{"compound": "gallium monoarsenide (GaAs)", "system": "defect pair of a substitutional N impurity at the As site and an As vacancy defect, charge 0, spin 1/2, about C1 symmetry, nucleus: Ga with 3 As at 2.49 to 2.60 Å and 1 Ga at 2.90 Å, 4.12 Å from the atom with the most spin", "method": "r²SCAN on HSE06 geometries", "remark": "this charge is never the stable one; the isotropic part lacks core polarization; in a test radical the isotropic part was over 25% off the all-electron value", "gallium-69 contact hyperfine constant [MHz]": 315, "dipolar hyperfine coupling T(⁶⁹Ga) (A∥ = A_iso + 2T) [MHz]": 8.00}